The band of the Si-H stretch of SiH2 bonded to C and Ge (2 modes per cell) at the reacting site after the step SiH3CH3(g) → SiH2CH3* + H* (at two bonded surface atoms (bare Ge and bare Ge)) on otherwise H-saturated Si(110) surface (supercell cross-section 1.3 nm²) was studied in r2SCAN+rVV10 (remark: the product may have lower forms), where its harmonic wavenumber of the lowest mode in the band equals 2191 1/cm and its highest harmonic frequency in the band equals 2221 1/cm.
an O vacancy near the interface of monoclinic HfO2(001) on amorphous SiO2 (0.8 Å into the monoclinic HfO2 from interface 2, at a site bonded to 2 Hf) was studied in HSE06 (remark: one site in one model; a lower state of another sort isn't counted; this method missed its lab check), where its effective Hubbard correlation energy U of the defect at charge +1 equals 0.55 eV.
Within r2SCAN+rVV10, the band of the bend of OH bonded to three La (the highest in wavenumber of 3 such; one mode per cell) at the reacting site before the step O-HfCl3* + H2O → O-HfCl2(OH)* + HCl (earlier: HfCl4 binds at O-H and loses Cl as HCl) on La₂O₃(0001) (hexagonal, hydroxylated, 10.0 OH/nm²) (supercell cross-section 1.2 nm²) (remark: such values missed their lab check in r2SCAN+rVV10; one of several forms of this termination) is found to have a harmonic vibrational frequency of 669 1/cm and a harmonic frequency with H replaced by D of 491 1/cm.
An O atom (bonded to 3 In and 1 Zn at 2.04 to 2.34 Å) in amorphous In-Zn oxide (In:Zn = 5:1) (defect-free, quenched sample 5) was studied in HSE06 on r2SCAN geometries (remark: such values missed their lab check; a learned potential made the glass; the sign means little, as η is near 1), where its electric quadrupole coupling constant C_Q of the O-17 nucleus equals 2.68 MHz.
Within ωB97X-D3(BJ), gaseous TaCl4(Me-amd) (name: tetrachloro(N,N'-dimethylacetamidinato)tantalum) is found to have a Hirshfeld atomic charge of Ta of 0.61 e, a lowest Hirshfeld partial charge on any Cl atom of -0.21 e, a highest net charge on an individual chlorine atom from Hirshfeld population analysis of -0.16 e and a net Hirshfeld charge on the N,N'-dimethylacetamidinato (Me-amd) ligand of 0.13 e.
Within r2SCAN+rVV10, the band of the bend of OH bonded to Si (mixed with the Si-O stretch of OH bonded to Si; the lower in wavenumber of 2 such; 3 modes per cell) at the reacting site before the step O-MoOCl3* + H → O-MoOCl2* + HCl (earlier: MoOCl4 binds at O-H and loses Cl as HCl) on α-cristobalite SiO₂(101) surface with 4.9 single silanol groups per nm² (supercell cross-section 1.6 nm²) (remark: such values missed their lab check in r2SCAN+rVV10) is found to have a harmonic vibrational frequency (intensity-weighted average) of 880 1/cm.
Within r2SCAN molecular dynamics, the recoil ejection of N from the surface of clean Mo(110) surface after addition of 3.6 N/nm² (N recoil perpendicular to and away from the surface, outermost site, 3 N–Mo surface bonds, cell area 0.84 nm², 0 K) (remark: this method missed its lab check on differences between elements' cohesive energies) is found to have a minimum recoil energy for ejection of 7.11 eV and a recoil-threshold to frozen-atom-removal energy ratio of 1.03.
Within r2SCAN+rVV10, a C atom (bonded to O and Co; C-O 1.14 Å, C-Co 1.78 Å; one of 3 alike) of intact adsorbed dicobalt hexacarbonyl tert-butylacetylene on clean (0001)-oriented α-Al₂O₃ surface (surface coverage 0.73 nm⁻²) (remark: a bond of the surface opens) is found to have a height above the topmost non-hydrogen atom of the adsorbate-free surface of 5.1 Å.